DFT results

Calculations on γ′-Ni3Al in Pm-3m with r²SCAN yield a total magnetic moment per atom of 0.2 Bohr magnetons per atom. In the lab, it shows a saturation moment per atom of 0.0575 μB (L12).